Simulation summary

1. AuCu2 (P-3m1), (11-20) surface, 7.0 Å film: EAM (force field) surface energy per unit area 1.61 J/m²
2. fluorite CdF2 (Fm-3m), (111) surface, 6.2 Å film: PET-OMAD-S (machine-learned potential) surface energy per unit area 0.40 J/m²
3. Mg4CdO5(0 1 0) surface (Immm), t_film = 8.7 Å: PET-OMat-S (machine-learned potential) surface energy per unit area 0.67 J/m²
4. alpha-PbF2(0 1 0) surface, t_film = 9.6 Å: LAK (remark: doubtful: it includes the strain energy of another functional's geometry) surface energy per unit area 0.47 J/m²
5. CuAl3(1 1 0) surface (P4/mmm), t_film = 9.8 Å: DFT (PBE) (remark: doubtful: it includes the strain energy of another functional's geometry) surface energy per unit area 1.10 J/m²
6. ZrB12 (Fm-3m), (001) surface, 7.4 Å film: DFT (PBEsol) surface energy per unit area 4.03 J/m²
7. LiAlH4(1 1 0) surface (P-43m), t_film = 5.7 Å: DFT (PBEsol) surface energy per unit area 0.12 J/m²
8. ZrTiO4(1 0 0) surface (Pmn2_1), t_film = 3.9 Å: DFT (PBEsol) surface energy per unit area 0.44 J/m²
9. 2H Cu3Al martensite(0 0 1) surface, t_film = 9.0 Å: DFT (r2SCAN) (remark: doubtful: it includes the strain energy of another functional's geometry) surface energy per unit area 1.48 J/m²
10. TaGe2(0001) surface (P6_222), t_film = 4.5 Å: DFT (PBE) (remark: doubtful: it includes the strain energy of another functional's geometry) surface energy per unit area 1.51 J/m²
11. InGaZnO4(11-20) surface (R3m), t_film = 8.3 Å: PET-MAD-S 1.6 (machine-learned potential) surface energy per unit area 1.26 J/m²
12. Mg2ZnO3(0 0 1) surface (C2/m), t_film = 11.3 Å: PET-OMAD-S (machine-learned potential) surface energy per unit area 1.41 J/m²
13. Ga3PAs2(1 0 0) surface (Imm2), t_film = 3.9 Å: DFT (PBEsol) surface energy per unit area 0.60 J/m²
14. GeSiO4(1 0 0) surface (Cmmm), t_film = 15.3 Å: PBEsol+D3(BJ) (remark: doubtful: it includes the strain energy of another functional's geometry) surface energy per unit area 1.84 J/m²
15. theta-Al2O3(1 0 0) surface, t_film = 17.2 Å: PBE+D3 (remark: doubtful: it includes the strain energy of another functional's geometry) surface energy per unit area 0.89 J/m² [experiment: Al2O3 (phase not stated): mean surface energy 0.905 J/m² (face)]
16. InGa2AlP4 (Cm), (010) surface, 9.9 Å film: MACE-MPA-0 (machine-learned potential) surface energy per unit area 0.68 J/m²
17. Co2Pd(11-20) surface (P-3m1), t_film = 3.9 Å: PET-OMat-S (machine-learned potential) surface energy per unit area 1.93 J/m²
18. vacancy-ordered double perovskite Cs2PtI6(1 1 1) surface, t_film = 13.0 Å: CHGNet 0.3.0 (machine-learned potential) surface energy per unit area 0.02 J/m²
19. CdZnO2(11-20) surface (P3m1), t_film = 3.4 Å: PET-MAD-S 1.6+D3(BJ) (machine-learned potential) surface energy per unit area 0.93 J/m²
20. delta-TiN(0 0 1) surface, t_film = 8.5 Å: SevenNet-l3i5 (machine-learned potential) surface energy per unit area 1.59 J/m²
21. Pb3SSe2(11-20) surface (P-3m1), t_film = 6.5 Å: DFT (r2SCAN) (remark: doubtful: it includes the strain energy of another functional's geometry) surface energy per unit area 0.62 J/m²
22. SrSi2 (R-3m), (11-20) surface, 7.8 Å film: DFT (PBE) (remark: doubtful: it includes the strain energy of another functional's geometry) surface energy per unit area 0.92 J/m²
23. TaAs2(1 0 0) surface (C2/m), t_film = 16.2 Å: DFT (PBEsol) surface energy per unit area 1.75 J/m²
24. HfZrN2(0 1 0) surface (C2/m), t_film = 7.9 Å: PET-OMat-S (machine-learned potential) surface energy per unit area 1.95 J/m²
25. Ge7C (P3m1), (11-20) surface, 7.6 Å film: DFT (PBEsol) surface energy per unit area 0.59 J/m²
26. HfPtBi(1 1 0) surface (I4mm), t_film = 7.2 Å: DFT (r2SCAN) (remark: doubtful: it includes the strain energy of another functional's geometry) surface energy per unit area 1.05 J/m²
27. geikielite (MgTiO3) (R-3), (11-20) surface, 7.6 Å film: MACE-MPA-0 (machine-learned potential) surface energy per unit area 1.19 J/m²
28. Heusler TiCo2Mn (Fm-3m), (110) surface, 8.3 Å film: MACE-MPA-0 (machine-learned potential) surface energy per unit area 1.97 J/m²
29. Ni2GeSi(1 0 0) surface (Pmn2_1), t_film = 8.5 Å: AM05 (remark: doubtful: it includes the strain energy of another functional's geometry) surface energy per unit area 1.99 J/m²
30. YSc2AlN4(11-20) surface (R3m), t_film = 6.3 Å: DFT (LDA) surface energy per unit area 2.41 J/m²
31. body-centered tetragonal In(1 0 0) surface, t_film = 10.1 Å: DFT (PBEsol) surface energy per unit area 0.51 J/m² [experiment: In (I4/mmm): mean surface energy 0.63 J/m² (generally measured just below the melting point)]
32. NiAl3 (R-3m), (11-20) surface, 5.7 Å film: SevenNet-l3i5 (machine-learned potential) surface energy per unit area 1.22 J/m²